trigonal KGaUCl₆ [P3̄1c, #163] was studied in r2SCAN+U, where its valence band effective density of states N_v at 300 K equals 2.2e+20 per cm³, its energy separation to the next valence band of the same spin equals 0.00 eV and its energy distance to the opposite-spin VBM equals 0.53 eV.

Within r2SCAN shifted to the HSE06 gap, ZrO(SO4) [C2/c] is found to have a n(0) of 1.75, an electronic dielectric constant of 3.06, a refractive index at 589 nm of 1.77, a Δn(λ → ∞) of 0.118, a birefringence at 589 nm of 0.129 and an Abbe no. of 43.

Within HSE06 hybrid DFT, tetragonal KGdSe₄ [P4/nbm, #125] is found to have a calculated E_g (direct) of 2.24 eV.

BaYGa3O7 [Cmm2] was studied in HSE06 hybrid DFT, where its calculated E_g (direct) equals 5.04 eV and its calculated E_g (with SOC) equals 5.03 eV.

Within r2SCAN meta-GGA, trigonal HfZr₃Bi₂As₂ [P3m1, #156] is found to have an unscreened plasma frequency of 2.29 eV, a r.m.s. Fermi speed of 4.10 ×10⁵ m/s, a λ × ρ_0 of 42.7 ×10⁻¹⁶ Ω m², a plasma frequency along the direction where it is lowest of 2.00 eV, a largest principal plasma frequency of 2.42 eV and a resistivity scaling figure of merit ρλ for the best axis of 37.8 ×10⁻¹⁶ Ω m².

Ni3Cu [P-6m2] was studied in r2SCAN meta-GGA, where its ρλ product along the least favorable axis equals 18.2 ×10⁻¹⁶ Ω m².

Within r2SCAN meta-GGA, tetragonal YAg₅Cl₈ [I4̄, #82] is found to have a main component V_zz of the EFG tensor at Y of 6.57 ×10²¹ V/m² and a η of the EFG at Y of 0.00.

IrAuZn2 [P4/mmm] was studied in r2SCAN meta-GGA, where its shortest Au–Zn distance equals 2.68 Å and its shortest Ir–Zn distance equals 2.68 Å.

Within r2SCAN meta-GGA, TlCuCrS3 [P21/m] is found to have a μ_0M_s of 0.22 T and a spin polarization at the Fermi level of 48 %.

Within r2SCAN shifted to the HSE06 gap, triclinic Ba₃Al₄O₉ [P1̄, #2] is found to have a n(589 nm) at 27° from c of 1.71, a principal refractive index at 589 nm (39° from b) of 1.71 and a refractive index for 589 nm light polarised at an angle of 49° to the a-axis of 1.72.

Within r2SCAN meta-GGA, orthorhombic VPd₂ [Immm, #71] is found to have a partial DOS of V 3d states at E_F per eV and V atom of 1.09 and a partial DOS of Pd 4d states at E_F per eV and Pd atom of 0.27.

monoclinic Rb₃Ce₂US₆ [C2/m, #12] was studied in HSE06 hybrid DFT, where its calculated E_g (direct) equals 1.21 eV.

Within r2SCAN+rVV10, monoclinic diyttrium triselenide (Y₂Se₃) [C2/m, #12] is found to have a volume per atom of 28.4 Å³/atom.

Within r2SCAN meta-GGA, monoclinic TaVCo₂Sn₂ [Pm, #6] is found to have a magnetic moment per atom of 0.00 μ_B/atom.

Within r2SCAN+rVV10, trigonal Na₂SnGeP₂ [P3m1, #156] is found to have a volume per atom of 23.2 Å³/atom.

Within r2SCAN meta-GGA, MgZn2Ga3 [R-3m] is found to have an occupation n_3d per Zn atom of 10, a Zn 3d-band center vs. E_F (occupied states) of -7.88 eV, an occupation n_4s per Ga atom of 1.3, a Ga 4s-band center vs. E_F (occupied states) of -6.18 eV, an occupation n_4p per Ga atom of 2.6 and a Ga 4p-band center vs. E_F (occupied states) of -3.90 eV.